HSE06 gives the Ca_Zr–Cl_O pair in monoclinic zirconia (charge -2, spin 1/2, on the O site with 3 Zr at a mean 2.09 Å, about C1 symmetry, nucleus: Zr with 6 O at 2.05 to 2.29 Å and 1 Cl at 2.47 Å, with the most spin) (remark: hardly checked against measurements for such a metal; much of the isotropic part may be the PAW potential's error; the isotropic part is numerically unsure by about 3 MHz; the orbital term is left out, and may be large; the isotropic part lacks core polarization) an isotropic ⁹¹Zr HFCC of 55.7 MHz.